First-principles data

optB88-vdW//r2SCAN+rVV10 run on amorphous Al2O3 with 7.2 OH per nm², isopropoxodimethylaluminium adsorbed, 1.11 nm² cell (remark: not checked against measurements; includes a surface proton's move; one patch of a glass that a learned potential made; the slab has a lower form) finished: molecular adsorption energy, E(surface + molecule) − E(surface) − E(molecule) = -2.59 eV
rev-vdW-DF2//r2SCAN+rVV10 run on bare W(110), (cyclopentadienyl)tris(dimethylamido)hafnium adsorbed on a full inhibitor layer of butanethiol (bound by BuSH → C4H9* + S* + ½ H2; 2.7 per nm²), 1.48 nm² cell (remark: not checked against measurements) finished: molecular adsorption energy, E(surface + molecule) − E(surface) − E(molecule) = -0.81 eV
ωB97M-V//r2SCAN+rVV10 run on OH-terminated amorphous HfO2 (6.7 OH nm⁻²), trimethoxy(propyl)silane adsorbed, lateral cell area: 1.19 nm² (remark: not checked against measurements; one patch of a glass that a learned potential made) finished: molecular adsorption energy, E(surface + molecule) − E(surface) − E(molecule) = -1.67 eV
HSE06-D3(BJ)//r2SCAN+rVV10 run on amorphous Si3N4 with 4.3 NH2 and 4.3 NH per nm², acetic acid adsorbed, 1.16 nm² cell (remark: not checked against measurements; one patch of a glass that a learned potential made; the slab has a lower form) finished: molecular adsorption energy, E(surface + molecule) − E(surface) − E(molecule) = -1.05 eV
optB88-vdW//r2SCAN+rVV10 run on clean Ru(0001), tetrakis(dimethylamido)hafnium adsorbed on a full inhibitor layer of butylphosphonic acid (bound by BuPO3H2 → PC4H10O3* + ½ H2; 5.7 per nm²), less one molecule per cell,, lateral cell area: 1.57 nm² (remark: not checked against measurements; the reference layer relaxed to a lower form) finished: molecular adsorption energy, E(surface + molecule) − E(surface) − E(molecule) = -0.85 eV
rev-vdW-DF2//r2SCAN+rVV10 run on TiN (100), bare, tricarbonyl(trimethylenemethane)ruthenium adsorbed on a full inhibitor layer of benzenethiol (bound by PhSH → C6H5S* + ½ H2; 2.8 per nm²), lateral cell area: 1.78 nm² (remark: not checked against measurements; its electronic state is in doubt) finished: molecular adsorption energy, E(surface + molecule) − E(surface) − E(molecule) = -0.44 eV
HSE06-D3(BJ)//r2SCAN+rVV10 run on methyl-functionalized amorphous SiO2 (model of SiOCH) with 2.8 Si-CH3/nm² and 1.4 OH/nm², (tert-butyl)phosphine adsorbed, lateral cell area: 1.45 nm² (remark: not checked against measurements; one patch of a glass that a learned potential made; the slab may have a lower form) finished: molecular adsorption energy, E(surface + molecule) − E(surface) − E(molecule) = -0.77 eV
optB88-vdW//r2SCAN+rVV10 run on clean Cu(111), HfI4 adsorbed on a full inhibitor layer of acetylacetone (enol) (bound by Hacac → C5H7O2* + ½ H2; 2.7 per nm²), less one molecule per cell,, lateral cell area: 1.48 nm² (remark: not checked against measurements; the inhibitors move aside, over an unknown barrier) finished: molecular adsorption energy, E(surface + molecule) − E(surface) − E(molecule) = -3.15 eV